At the r2SCAN+rVV10 level, C₁₁H₁₇NO₅ (P2₁) shows a Bader partial charge averaged over C sites of 0.54 e, a Bader partial charge averaged over H sites of 0.06 e, a Bader partial charge averaged over O sites of -1.13 e and a Bader partial charge averaged over N sites of -1.32 e. According to r²SCAN, TiNbAlC (P6₃mc) has a Bader partial charge averaged over Ti sites of 1.45 e, a Bader partial charge averaged over Nb sites of 1.05 e, a Bader partial charge averaged over Al sites of -0.56 e and a Bader partial charge averaged over C sites of -1.94 e. According to r²SCAN, Sc3Au4Ga4 (Immm) has a Bader partial charge averaged over Sc sites of 1.61 e, a Bader partial charge averaged over Au sites of -1.11 e and a Bader partial charge averaged over Ga sites of -0.09 e. According to r2SCAN+U, Ni3V2O8 (Cmce) has a Bader partial charge averaged over Ni sites of 1.40 e, a Bader partial charge averaged over V sites of 2.28 e and a Bader partial charge averaged over O sites of -1.10 e. At the r²SCAN level, Ba₃LaTi₂O₉ (P3̄m1) shows a Bader partial charge averaged over Ba sites of 1.58 e, a Bader partial charge averaged over La sites of 2.09 e, a Bader partial charge averaged over Ti sites of 2.31 e and a Bader partial charge averaged over O sites of -1.27 e. At the r²SCAN level, C15 CePt₂ shows a Bader partial charge averaged over Ce sites of 1.50 e and a Bader partial charge averaged over Pt sites of -0.75 e. At the r²SCAN level, HfPtAl (P6̄2c) shows a Bader partial charge averaged over Hf sites of 1.77 e, a Bader partial charge averaged over Pt sites of -3.37 e and a Bader partial charge averaged over Al sites of 1.60 e. According to r²SCAN, EuAg (Pnma) has a Bader partial charge averaged over Eu sites of 1.16 e and a Bader partial charge averaged over Ag sites of -1.16 e. According to r²SCAN, Sc₈As₃PSe₄ (R3̄m) has a Bader partial charge averaged over Sc sites of 1.65 e, a Bader partial charge averaged over As sites of -1.82 e, a Bader partial charge averaged over P sites of -1.96 e and a Bader partial charge averaged over Se sites of -1.44 e. According to r2SCAN+U, Al₂Ti₇O₁₅ (P1̄) has a Bader partial charge averaged over Al sites of 2.57 e, a Bader partial charge averaged over Ti sites of 2.22 e and a Bader partial charge averaged over O sites of -1.38 e. At the r²SCAN level, ZrTiPdAg (P4mm) shows a Bader partial charge averaged over Zr sites of 1.07 e, a Bader partial charge averaged over Ti sites of 0.70 e, a Bader partial charge averaged over Pd sites of -1.02 e and a Bader partial charge averaged over Ag sites of -0.70 e. According to r²SCAN, Zr₅In₃ (Cmmm) has a Bader partial charge averaged over Zr sites of 0.63 e and a Bader partial charge averaged over In sites of -1.05 e. At the r2SCAN+rVV10 level, Cs₅OCl₂F (Cmc2₁) shows a Bader partial charge averaged over Cs sites of 0.81 e, a Bader partial charge averaged over O sites of -1.46 e, a Bader partial charge averaged over Cl sites of -0.86 e and a Bader partial charge averaged over F sites of -0.88 e. According to r2SCAN+U, BaSrNbWO₆ (F4̄3m) has a Bader partial charge averaged over Ba sites of 1.57 e, a Bader partial charge averaged over Sr sites of 1.65 e, a Bader partial charge averaged over Nb sites of 2.76 e, a Bader partial charge averaged over W sites of 2.15 e and a Bader partial charge averaged over O sites of -1.36 e. According to r²SCAN, CaYPd2Ga2 (P-3m1) has a Bader partial charge averaged over Ca sites of 1.42 e, a Bader partial charge averaged over Y sites of 1.72 e, a Bader partial charge averaged over Pd sites of -1.29 e and a Bader partial charge averaged over Ga sites of -0.28 e. According to r²SCAN, La₆ZnGa (I4/mmm) has a Bader partial charge averaged over La sites of 0.46 e, a Bader partial charge averaged over Zn sites of -1.21 e and a Bader partial charge averaged over Ga sites of -1.54 e. At the r²SCAN level, CaNi4Si4 (I4/m) shows a Bader partial charge averaged over Ca sites of 1.46 e, a Bader partial charge averaged over Ni sites of -0.75 e and a Bader partial charge averaged over Si sites of 0.39 e. According to r²SCAN, Hf₂CoIrAs₂ (Pm) has a Bader partial charge averaged over Hf sites of 1.70 e, a Bader partial charge averaged over Co sites of -0.72 e, a Bader partial charge averaged over Ir sites of -1.36 e and a Bader partial charge averaged over As sites of -0.66 e. At the r²SCAN level, Ce₆Mg₂₃As (Fm3̄m) shows a Bader partial charge averaged over Ce sites of 1.10 e, a Bader partial charge averaged over Mg sites of -0.21 e and a Bader partial charge averaged over As sites of -1.81 e. According to r²SCAN, Sr₄Pd₂Ag₃ (C2/m) has a Bader partial charge averaged over Sr sites of 1.21 e, a Bader partial charge averaged over Pd sites of -1.14 e and a Bader partial charge averaged over Ag sites of -0.85 e. At the r²SCAN level, WMo₅Rh₆ (Cmmm) shows a Bader partial charge averaged over W sites of 0.71 e, a Bader partial charge averaged over Mo sites of 0.68 e and a Bader partial charge averaged over Rh sites of -0.68 e. At the r²SCAN level, BaGa₂Si₂ (Pnma) shows a Bader partial charge averaged over Ba sites of 1.29 e, a Bader partial charge averaged over Ga sites of 0.01 e and a Bader partial charge averaged over Si sites of -0.66 e. At the r²SCAN level, Y₃MgPd₄ (P4/mmm) shows a Bader partial charge averaged over Y sites of 1.65 e, a Bader partial charge averaged over Mg sites of 1.53 e and a Bader partial charge averaged over Pd sites of -1.62 e. At the r2SCAN+rVV10 level, LaCuMgTe₃ (P2₁/m) shows a Bader partial charge averaged over La sites of 1.70 e, a Bader partial charge averaged over Cu sites of 0.12 e, a Bader partial charge averaged over Mg sites of 1.65 e and a Bader partial charge averaged over Te sites of -1.16 e.